| Formula | Space group | Case | Functional | Calculated bandgap energy [eV] |
|---|---|---|---|---|
| La4PSe3 | I4/mmm, no. 139 | - | HSE06 | 0.00 |
| Hf2Pt2Co2ZnGa | P-4m2 | +2.25% uniaxial strain along [110], other dimensions held | r2SCAN | 0.00 |